DFT results

Compound; Case; Method; Result
HfO2 (polar orthorhombic Pca2₁) doped with Y on 12.5% of the cation sublattice and charge-balanced by vacancies on 3.12% of O sites; 0 GPa, one Hf28Y4O62 quasirandom supercell, spatially uniform +P to −P switching, tetragonal pathway; PBEsol; spontaneous polarization Ps (half the switched charge along c) 37.9 μC cm⁻²
wurtzite GaN doped with 16.7% Sc on the cation sites; (0001) film, -3% biaxial strain, Ga40Sc8N48 SQS cell, homogeneous polarization switching via the h-BN-like structure; r2SCAN+rVV10; "spontaneous polarization Ps (half the switched charge along c) 139.8 μC cm⁻²; average relative displacement of anions and cations on polarization reversal 1.376 Å; effective anion charge averaged over the switching path -2.87 e"
wurtzite-type AlN with Sc substituting 16.7% of the cations in c-axis-oriented columns; unstressed, Al40Sc8N48 simulation cell, collective (uniform) polarization switching through a layered hexagonal intermediate structure; PBEsol; spontaneous polarization Ps (half the switched charge along c) 121.4 μC cm⁻²
wurtzite AlN doped with 16.7% Y on the cation sites; (0001) film, 0% biaxial strain, Al40Y8N48 SQS cell, homogeneous polarization switching via the h-BN-like structure; r2SCAN+rVV10; "spontaneous polarization Ps (half the switched charge along c) 120.2 μC cm⁻²; average relative displacement of anions and cations on polarization reversal 1.149 Å; effective anion charge averaged over the switching path -2.98 e"